Calculated properties

Task: estimate the DFT (LDA) result for TiMo (Pm-3m, No. 221).
Answer: atomic volume 14.9 Å3/atom